DFT results

Calculations on aqueous [WO2(C2O4)(OH)2]²⁻ (distorted octahedral, singlet, ligand bound by 2 carboxyl O; ligand, in any protonation state: oxalate) with B3LYP-D4/C-PCM with no outer waters yield a bond distance between the tungsten centre and the carboxyl O donor atom of 2.236 Å, a r(W-oxo) of 1.748 Å and a W–O(hydroxo) bond length of 1.968 Å.